Calculations on hexagonal TaB2(10-12)/cubic Fe(100) with r2SCAN+rVV10 yield a work of separation of 4.28 J/m², a shortest distance across of 2.02 Å and a contact potential of 0.287 eV.
Calculations on orthorhombic SrSnO3(001)/tetragonal CuInS2(110) with r2SCAN+rVV10 yield a work of separation of 1.29 J/m², a shortest distance across of 2.17 Å and an interface dipole of -0.488 eV.
Calculations on tetragonal SnO2(100)/cubic Si(110), coincidence cell 2 with r2SCAN+rVV10 yield a work of separation of 2.96 J/m², a shortest distance across of 1.66 Å and an interface dipole of 0.641 eV.
Calculations on bilayer MgI2 with r2SCAN+rVV10 yield a work of separation of 0.181 J/m², a shear stiffness of 8.28 GPa/nm and a gap between the layers' outermost nuclei of 3.56 Å.
With r2SCAN+rVV10, we obtain for TiO2(100) [P4_2/mnm]/hexagonal MoSe2(0001), coincidence cell 2 a work of separation of 0.299 J/m², a shortest distance across of 3.13 Å and an interface dipole of 0.351 eV.
Calculations on rhombohedral PdCoO2(01-12)/TiSi2(001) [Cmcm] with r2SCAN+rVV10 yield a work of separation of 2.65 J/m², a shortest distance across of 1.70 Å and a contact potential of 0.449 eV.
Calculations on monoclinic HfO2(10-1)/α-CdP2(010) with r2SCAN+rVV10 yield a work of separation of 0.594 J/m², a shortest distance across of 2.20 Å and an interface dipole of -0.480 eV.
With r2SCAN+rVV10, we obtain for cubic Ir(110)/tetragonal W5Si3(110), coincidence cell 3 a work of separation of 5.84 J/m², a shortest distance across of 2.27 Å and a contact potential of -0.0441 eV.